First-principles data

| Crystal | Space group | System | Theory | Remark | Result |
|---|---|---|---|---|---|
| β-silicon nitride | - | beryllium-for-silicon substitution (Be$_{Si}$), charge -2, no free-carrier scattering, 1e20 defects/cm³, averaged over directions | PBEsol (partly with r2SCAN force constants) + T-matrix and Boltzmann transport | the same calculation in r2SCAN missed its lab check on dopants that give free carriers; the change in the bonds probably reaches beyond the atoms calculated; this method makes the pure crystal's conductivity far too high | lattice thermal conductivity at 300 K with defect scattering from the mass difference only 145 W m-1 K-1 |
| amorphous SiO$_2$ film surface with an areal OH density of 4.1/nm² | - | reaction C7H18NO2Si* + H* → C3H9N + C4H10O2Si* at a full inhibitor layer of (3-aminopropyl)triethoxysilane (bound by APTES + H* → SiC7H18NO2* + C2H6O; 1.4 per nm²), 1.45 nm² cell | transition-state theory on ωB97M-V//r2SCAN+rVV10 | r2SCAN+rVV10 missed its lab check on layers' densities and losses; a higher saddle may lie on the way; one patch of a glass that a learned potential made; the saddle covers only part of the step; the slab has a lower form | log10 of the site-normalized net reaction rate in s⁻¹ at 150 °C, with competing channels neglected -17.1; log10 of the site-normalized net reaction rate in s⁻¹ at 250 °C, with competing channels neglected -11.2; log10 of the site-normalized net reaction rate in s⁻¹ at 350 °C, with competing channels neglected -7.1; log10 of the site-normalized net reaction rate in s⁻¹ at 450 °C, with competing channels neglected -4.2 |
| aluminum nitride | - | phosphorus-for-nitrogen substitution (P$_{N}$), neutral, averaged over directions | r2SCAN + T-matrix and Boltzmann transport | this method missed its lab check | lattice thermal conductivity (LTC) with 1 × 10^17 defects/cm^3 at T = 300 K 344 W m-1 K-1; lattice component of the thermal conductivity at 300 K with 1 × 10¹⁸ defects per cm³ 339 W m-1 K-1; k$_L$ (300 K, defect conc. 1e19 cm⁻³) 300 W m-1 K-1; phonon thermal conductivity at 300 K and a defect density of 1 × 10²⁰ cm⁻³ 188 W m-1 K-1; κ$_{ph}$ (T = 300 K, n$_{def}$ = 1 × 10²¹ cm⁻³) 79.8 W m-1 K-1 |
| gaseous La(NH2)2 | - | name: diamidolanthanum | binary-encounter-Bethe (BEB) theory on Hartree-Fock orbitals with an ωB97M-V threshold | not checked against measurements; Hartree-Fock's electronic state may differ from DFT's | peak total electron-impact ionisation cross-section 12.1 Å²; electron impact energy at maximum σ$_{ion}$ 60 eV |
| zinc selenide | F$\bar{4}$3m, #216 | 1/2[1$\bar{1}$0](111) slip, in the shuffle set, under 3% compressive strain along the plane's normal, counting the work against that constant stress | LDA on r2SCAN geometries | not checked against measurements | unstable SFE with out-of-plane relaxation only 852 mJ/m² |
| adsorbate-free Si(100) with buckled Si-Si dimers in a p(2×2) arrangement | - | surface Si atom (bonded to 4 Si; 1.0 Å below the adsorbate-free surface's top heavy atom; one of 2 alike) beside intact adsorbed SOCl2, coverage 0.85 per nm² | HSE06 ΔSCF on r2SCAN+rVV10 geometries | its lab check passed, but had no case like this; at best metastable, as a reacted form is lower; a bond of the surface opens | silicon 2p3/2 ionisation energy referred to the adsorbate-free surface's vacuum level after calibration against a single measured line 104.59 eV; Si 2p3/2 relative binding energy (substrate line set to zero) 0.29 eV |
| wurtzite-type GaN with lutetium substituted on 4.17% of the cation sites | - | stress-free, one quasi-random Ga46Lu2N48 cell, uniform polarization reversal through the layered hexagonal structure | DFT-LDA | not checked against measurements | ferroelectric switching barrier 448.7 meV per formula unit; ΔE(reversed − initial), same dopant site occupancy 0.0 meV per formula unit; switched charge density along c divided by two (P$_s$) 134.2 μC/cm2 |
| gas-phase dissociative electron attachment e⁻ + SiMe(NH2)2 → Si(NH2)2 + CH3⁻ | - | - | CCSD(T)//ωB97X-D3(BJ) | not checked against measurements | thermochemical threshold at 0 K 1.54 eV |
| am-HfO$_2$ with a surface OH concentration of 6.7 per nm² | - | surface Hf atom (bonded to 6 O, and to N of the adsorbate; 3.2 Å below the adsorbate-free surface's top heavy atom) beside intact adsorbed imidazole, coverage 0.84 per nm² | r2SCAN ΔSCF on r2SCAN+rVV10 geometries | its lab check passed, but had no case like this; one small patch, and a learned potential made the glass; less sure for a transition metal in a compound | Hf 4f7/2 relative binding energy (substrate line set to zero) 0.25 eV; Hf 4f7/2 BE shift from the substrate line (initial-state part only) 0.17 eV; final-state (screening) contribution to the Hf 4f7/2 binding energy shift from the substrate line 0.08 eV |
| hexafluoroacetylacetone (enol) adsorbed on bare β-Ga2O3(010) | - | coverage 0.73 per nm², intact | HSE06-D3//r2SCAN+rVV10 | not checked against measurements; the surface is metastable, as it has a lower form; at best metastable, as a reacted form is lower in r2SCAN+rVV10; a bond of the surface opens | ΔE$_{ads}$ (negative means binding) -2.45 eV |
| gas-phase dissociative ionization e⁻ + Ni(iPr-amd) → Ni⁺ + iPr-amd + 2 e⁻ | - | iPr-amd: N,N'-diisopropylacetamidinato | ωB97M-V//ωB97X-D3(BJ) | not checked against measurements | thermochemical threshold at 0 K 10.81 eV |
| Al$_3$Ni | Pnma, #62 | nickel interstitial (Ni$_{i}$) | LAK + defect scattering theory | not checked against measurements | Tr(Δρ$_0$)/(3c) (c → 0) 11.8 μΩ cm per at.% |
| amorphous In2O3 | - | In atom (neighbours O at 2.11, 2.15, 2.17, 2.21 and 2.25 Å; H at 1.93 Å; nearest metal In at 3.23 Å; 1.93 Å from the defect) at an O vacancy holding two H (charge +2; as one H on metal and a hydroxyl; the missing O was bonded to 4 In; nearest metals In at 1.9 Å, In at 2.2 Å, In at 2.3 Å, In at 2.5 Å and In at 3.7 Å) | LAK on r2SCAN geometries | such values missed their lab check, which had only other elements; a learned potential made the glass | ¹¹⁵In quadrupolar coupling constant C_Q 82 MHz; asymmetry η$_Q$ of the quadrupole coupling tensor 0.80 |
| gaseous ReO(OMe) | - | name: methoxooxorhenium | ωB97M-V without VV10//ωB97X-D3(BJ) | - | total dipole moment 3.89 D |
| bare ruthenium(0001) | - | (cyclopentadienyl)trimethoxohafnium adsorbed on a full inhibitor layer of bis(dimethylamino)dimethylsilane (bound by SiMe2(NMe2)2 → SiC6H17N2* + ½ H2; 1.9 per nm²), 1.57 nm² cell, gas at 10 Pa | transition-state theory on r2SCAN+rVV10 | not checked against measurements; with estimated vibrations | log10 θ$_{eq}$ of the intact molecule at 250 °C, neglecting reactions -7.8 |
| adsorbed AlI$_2$ on Al/Co-terminated CoAl(110) | - | - | rev-vdW-DF2 | this method missed its lab check; a bond is so stretched that an adsorbate may be little more than its pieces; some starts fell apart, so it may be short-lived | formation energy (reference species: Al(s), HI(g), H$_2$(g)) -4.60 eV |
| gas-phase reaction HCl + SiF(OSiH3)3 → HF + SiCl(OSiH3)3 | - | second reactant: a molecular model of a fluoride; surface modeled: silica | transition-state theory with Eckart tunneling on PW6B95-D3(BJ)//ωB97X-D3(BJ) | not checked against measurements | log10(k$_∞$/cm³ molecule⁻¹ s⁻¹) at 100 °C -36.4; log10(k$_∞$/cm³ molecule⁻¹ s⁻¹) at 200 °C -31.6; log10(k$_∞$/cm³ molecule⁻¹ s⁻¹) at 300 °C -28.4; log10(k$_∞$/cm³ molecule⁻¹ s⁻¹) at 400 °C -26.1 |
| θ-CuAl2 | I4/mcm | Sc on Al's site | DFT (PBEsol) | not checked against measurements | algebraically smallest eigenvalue of P$_{ij}$, the elastic dipole tensor (positive if the crystal expands) 0.1 eV; intermediate principal elastic dipole component (sign convention: positive = expansive) 4.3 eV; largest eigenvalue of the defect force-dipole tensor (positive when the defect expands the lattice) 6.7 eV |
| TiN(001)/m-HfO$_2$(010)/TiN(001) (+3.7 O/nm²) | - | Ti atom (bonded to 4 N at 1.94 to 2.15 Å and 1 O at 1.95 Å; 2.2 Å from the defect's centre; in the electrode's outer plane) at an N vacancy (in the electrode's outer plane) in a stack | r2SCAN ΔSCF | atoms' shifts narrowly missed their lab check; one small model of the interface | Ti 2p CLS vs. the same atom with the defect absent -0.32 eV |
| Ru_Pd in a-Pd$_{80}$Si$_{20}$ | - | mean over sites | r2SCAN meta-GGA | a learned potential made the glass | Q$_B$(Ru) -0.20 e; Bader atomic volume of Ru 15.8 Å3; magnetic moment of the ruthenium atom, m(Ru) 0.6 Bohr magnetons; shortest interatomic distance from Ru 2.35 Å |
| bare InP(110) following fluorine adsorption, 1.4 × 10¹⁴ cm⁻² F added | - | removal of one surface atom as InF(g), 1.47 nm² cell | RPBE//r2SCAN+rVV10 | not checked against measurements; an upper bound | lowest removal energy found among the sites, with any ligands supplied by the surface 1.49 eV |
| adlayer of CN on Si-terminated IrSi(011) (axes b < a < c) | - | 1.57 nm² cell | rev-vdW-DF2 | - | Φ at 0.6 adsorbates per nm² 5.05 eV; q$_{Bader}$ per adsorbate (average, 0.6 nm⁻²) -0.81 e; Φ at 2.5 adsorbates per nm² 5.37 eV; q$_{Bader}$ per adsorbate (average, 2.5 nm⁻²) -0.80 e; Φ at 5.1 adsorbates per nm² 5.59 eV; q$_{Bader}$ per adsorbate (average, 5.1 nm⁻²) -0.78 e |
| gas-phase reaction Ca(OH)2 → Ca(OH) + OH | - | - | PBE0-D3(BJ) | - | Ca-O bond distance to the departing ligand in the reactant complex 2.023 Å; sum of Wiberg-Mayer bond orders to the leaving ligand 0.37; relaxed force constant of the bond that breaks 243 N/m; Bader charge of the leaving ligand in the reactant -0.83 e; electronic dissociation energy to unrelaxed fragments 447 kJ/mol |
| aqueous cleavage of the Si-O bond of Si(OSi(OH)3)F2-OSi(OH)3 (a cluster model of SiO2) by HF | - | 3 further explicit waters, etchant at 1 mol/L, associative path | r2SCAN-D4/SMD//B3LYP-D4 | this method missed its lab check; in ωB97M-V/SMD it lies below a neighboring minimum, so is no barrier from that side | Gibbs free energy of the second transition state (H transfer) relative to the separated reactants at 25 °C 13.8 kJ/mol |